{"formula": "weberite-type Y3TaO7", "sg": "C222_1, No. 20", "case": "uniaxial [010] strain of +2%", "xc": "GGA-PBE", "mean electron effective mass [m_e]": 1.13}